- Ac2ThNi4 (P6/mmm): r²SCAN net magnetic moment 0.00 μB/atom
- ordered In0.25Ga0.75N (P6_3mc): r²SCAN net magnetic moment 0.00 μB/atom